Rb$_{2}$AuCuSe$_{2}$ in #12, uniaxial [100] strain of +1%; DD-r²SCANH; computed minimum direct energy gap 3.165 eV
MoNi$_{3}$ in #166; LDA+SOC; electronic density of states near the Fermi level (within about 0.2 eV) 1.613 states/eV per atom; maximum atom-resolved spin moment 0.361 μB; max. abs. orbital moment on a single atom 0.033 μB
Hf$_{3}$Co$_{3}$Ni$_{3}$In$_{2}$Ga in #44; LDA (remark: doubtful: it includes the strain energy of another functional's geometry); formation energy from the elements -0.4 eV/atom
CsKAgSb in #11; BEEF-vdW; G$_{VRH}$ 7.12 GPa; Hill Young's modulus E$_{H}$ 18.35 GPa; Voigt-Reuss-Hill Poisson ratio ν$_{VRH}$ 0.289; aggregate compressional wave velocity V$_{P}$ 2.420 km s⁻¹; shear sound speed (polycrystalline) 1.317 km s⁻¹
ordered Sc$_{0.25}$In$_{0.5}$Al$_{0.25}$N in #65, uniaxial [001] strain of -2%; r²SCAN; V/N 11 Å^3/atom
YAt$_{3}$ in #63; HSE06+D3(BJ) (remark: without LO-TO splitting); maximum zone-center phonon frequency (no LO-TO splitting) 174 1/cm
SrCa$_{2}$Zr$_{3}$N$_{6}$ in #12; LDA (remark: doubtful: it includes the strain energy of another functional's geometry); formation energy referenced to the R$\bar{3}$m phases of CaZrN$_{2}$ and SrZrN$_{2}$ 15.41 meV/atom
Mo$_{4}$Ag in #87; PBEsol; bulk modulus B$_{0}$ 235 GPa
Nb$_{5}$Cr in #65; r²SCAN; lattice constant a 4.709 Å; b-axis length 13.34 Å; c 3.239 Å; ρ$_{calc}$ 8.427 g/cm^3; ⟨d$_{NN}$⟩ 2.686 Å; distance from chromium to the closest atom in its first coordination shell 2.636 Å
Al7P2As3Sb2 in R3m; HSE06; computed VBM–CBM gap 1.0 eV
Nb$_{2}$TaMo$_{3}$ in #35; r²SCAN; intrinsic resistivity at 300 K 10 uOhm cm
TaRhNiAu in I-4m2; WC; computed VBM–CBM gap 0.0 eV
GaAl$_{2}$B$_{2}$P$_{5}$ in #160; sX-LDA; computed minimum direct energy gap 1.285 eV
MgV$_{2}$O$_{6}$ in #12, under biaxial strain of -1.6% in the (010) plane; r²SCANh; computed VBM–CBM gap 4.0 eV
Si$_{4}$C$_{3}$Ge in #121, at p = 7.5 GPa; r²SCAN0; computed VBM–CBM gap 1.5 eV
SrCaCdAsSb in #36, uniaxial [100] strain of +2%; HSE06; computed minimum direct energy gap 1.208 eV; total energy per atom referenced to zero strain 2.751 meV/atom; uniaxial stress (tension positive) 1.480 GPa